O-site vacancy in amorphous quaternary In–Ga–Zn–O, In:Ga:Zn = 3:1:2, Δμ = 0 relative to ½O2, EF = CBM, sample 4 with 168 atoms; r²SCAN (remark: a learned potential made the glass; not checked against measurements; corrected for the glass's own relaxation); ΔEf(min) + ΔEm(long-range) for charge state +2 2.90 eV
underdense amorphous InGaZnO4 of density 4.75 g/cm³, O atom (bonded to 1 In, 1 Ga and 2 Zn; 2.67 Å from the defect) at an O vacancy holding one H (charge +1; as H on metal; the missing O was bonded to 2 In, 1 Ga and 1 Zn; nearest metals Ga at 2.0 Å, In at 2.0 Å, In at 2.5 Å, Zn at 2.8 Å and Zn at 3.5 Å); LAK on r²SCAN geometries (remark: such values missed their lab check; a learned potential made the glass; the sign means little, as η is near 1); ¹⁷O quadrupole coupling C_Q (eQV_zz/h) -2.15 MHz
amorphous phase of In-Ga-Zn-O with 2:2:1 cation stoichiometry, Ga atom (bonded to 4 O at 1.80 to 1.88 Å) (the higher in coupling of 2 such), defect-free quenched configuration #6; r²SCAN (remark: such values missed their lab check; a learned potential made the glass); ⁷¹Ga quadrupolar coupling constant C_Q 19.2 MHz; electric-field-gradient (EFG) asymmetry η 0.88
amorphous In-Ga-Zn oxide (In:Ga:Zn = 2:1:1), O atom (bonded to 4 In; 3.78 Å from the defect) at an O vacancy (charge +2; the missing O was bonded to 1 In and 2 Ga; nearest metals Ga at 2.3 Å, In at 2.5 Å, Ga at 2.6 Å, In at 3.1 Å and In at 3.6 Å); r²SCAN (remark: not checked against measurements; a learned potential made the glass; without the cell's charged background, about 0.2 eV higher per unit of positive charge; with the core hole its sign may differ); initial-state chemical shift of the O 1s binding energy from its mean in the defect-free film -0.19 eV; ΔEB(O 1s, initial state) with respect to the same site in the defect-free cell -0.59 eV